splitting of NH₂NH* into co-products NH₂* and NH* on the (101̄5) face of ruthenium by RPBE//rev-vdW-DF2 => transition-state energy relative to the adsorbed reactant 0.59 eV